- Ru2Al3 (I4/mmm), randomly placed Al atoms on Ru sites, 3.0 per 100 lattice sites, or 8% of the Ru sites: PBEsol shortest distance from Ru to the nearest Ru 2.98 Å, shortest distance from Ru to the nearest Al 2.46 Å, shortest distance from Al to the nearest Al 2.59 Å
- clean Si0.25Ge0.75(001)-2×1, band of the Si-H stretch of SiH3 bonded to Si (the higher in wavenumber of 2 such; one mode per cell) at the reacting site after the step Si2H6(g) → Si2H5* + H* (at the two atoms of one dimer (bare Si and bare Si)), supercell cross-section 2.5 nm²: r2SCAN+rVV10 (remark: not checked against measurements; this method's intensities are noisy on Si and Ge, and weak ones by twofold or more; the product may have lower forms) infrared intensity (per cell, field normal to the surface) 6.0 km/mol
- PtAl (P213, no. 198), freestanding 1.13 nm thick membrane with (111) surface orientation, made, asymmetric slab of 16 atomic layers, Pt-terminated top surface cut 0.87 Å above the next Al layer, T = 300 K, transport along [10-1], projected onto atomic spheres: r2SCAN share of the ballistic conductance (layer 1 from the top, Pt) 5.8 %, share of the ballistic conductance (layer 2 from the top, Al) 3.7 %, share of the ballistic conductance (layer 3 from the top, Pt) 16.2 %, share of the ballistic conductance (layer 4 from the top, Al) 0.6 %, share of the ballistic conductance (layer 5 from the top, Pt) 7.3 %, share of the ballistic conductance (layer 6 from the top, Al) 2.4 %
- β-silicon carbide, tantalum replacing silicon: HSE06 distance from the Ta atom to its nearest neighbour, C (charge +1) 2.01 Å, displacement of the Ta atom from the lattice site (charge +1) 0.01 Å
- a-Si3N4 with 4.3 NH2/nm² and 4.3 NH/nm², surface N atom (bonded to 2 H and Si, and to Zr of the adsorbate; 0.1 Å above the adsorbate-free surface's top heavy atom) beside intact adsorbed ZrCl4, surface coverage 0.86 nm⁻²: HSE06 ΔSCF on r2SCAN+rVV10 geometries (remark: its lab check passed, but had no case like this; one small patch, and a learned potential made the glass; the surface is metastable, as it has a lower form) core-level N 1s binding energy (from the vacuum level of the adsorbate-free surface, calibrated to one measured line) 403.37 eV, core-level N 1s binding-energy shift (relative to the substrate's own line) 2.30 eV
- a free-standing (100) film of 6 cation layers cut from rutile (P42/mnm) TiO2, 2×2 cell, with 3 H2O taken up on each face per 54 Å² cell: r2SCAN+rVV10 (remark: not checked against measurements; these methods wrongly put other TiO2 phases below rutile) energy relative to the bulk rutile (P42/mnm) phase and free H2O at 0 K 13.3 meV per cation
- amorphous indium gallium zinc oxide with an atomic ratio of In:Ga:Zn = 2:1:1, O atom (bonded to 2 In and 1 Ga; 3.24 Å from the defect) at an O vacancy (charge 0; the missing O was bonded to 1 In, 1 Ga and 1 Zn; nearest metals Ga at 1.4 Å, In at 1.8 Å, Zn at 2.0 Å, In at 3.6 Å and In at 3.8 Å): r2SCAN (remark: not checked against measurements; a learned potential made the glass; with the core hole its sign may differ) initial-state O 1s binding-energy shift (relative to its element's mean in the defect-free film) -0.28 eV, initial-state O 1s binding-energy shift (relative to the same atom without the defect) -0.04 eV
- amorphous indium gallium oxide (1:1 In:Ga) with one O replaced by N, O site, d(Ga–O) = 1.84, 1.86 Å and d(In–O) = 2.08 Å in the defect-free cell: HSE06 (remark: a learned potential made the glass; not checked against measurements, and a related check on crystals missed; one site in one model) transition level above valence band (+1/-1) 2.21 eV
- unmodified copper (111), ordered monolayer of the carboxylic acid C19H38O2 (R-COOH → RCOO* + ½ H2, R = octadecyl), molecules packed at 5.21 per nm², 2 to a cell: r2SCAN+rVV10 on rev-vdW-DF2 geometries (remark: not checked against measurements) reaction energy per molecule (from the uncoated surface and the gas, negative if favourable) -2.33 eV, work function of the uncoated surface 4.95 eV
- aqueous-phase [HfF2(H2O)6]2+, trigonal dodecahedral, S = 0: B3LYP-D4/C-PCM with no outer waters highest harmonic wavenumber 3819 cm-1
- gaseous Rh(OMe), name: methoxorhodium: r2SCAN-D4//ωB97X-D3(BJ) (remark: not checked against measurements) vertical ionization energy 7.70 eV, adiabatic ionization energy (the cation is rearranged) 7.13 eV, vertical electron affinity 1.04 eV
- gaseous InF3(SMe2)⁻, doublet, anion of: (dimethyl sulfide)trifluoroindium: ωB97X-D3(BJ) highest Hirshfeld spin population on one F atom 0.09, Hirshfeld spin population on the dimethyl sulfide ligand 0.01